formula & space group & system & method & result \\
\hline
ordered Hf1.5Ti1.5In & No. 21 & - & PET-OMAD-S (machine-learned potential) & arithmetic mean of the Voigt and Reuss shear moduli 52.36 GPa; polycrystalline Young's modulus (Hill) 135.5 GPa; maximum zone-centre phonon frequency ω_max of the modelled cell 231.4 cm^-1; excess enthalpy over a mechanical mixture of I4/mmm Ti3In and I4/mmm Hf3In 19.89 meV/atom; polycrystalline Poisson's ratio ν (Hill average) 0.294; polycrystalline longitudinal elastic wave velocity vl 4.286 km/s \\
SnPt2Rh & No. 123 & ε_[110] = +1.2%, uniaxial & rev-vdW-DF2 & electronic DOS in a window of about ±0.2 eV centered on the Fermi energy 0.625 states/eV per atom; ⟨vF⟩ 2.953 10⁵ m/s \\
AgCo2Ru & No. 156 & 3 GPa & DFT-r2SCAN & lowest q = 0 optical phonon frequency ν_opt (minus sign if imaginary) 65.83 cm^-1 \\
Cu2HfTe3 & P21/m & - & DFT-HSE06 & calculated VBM–CBM gap 0.31 eV \\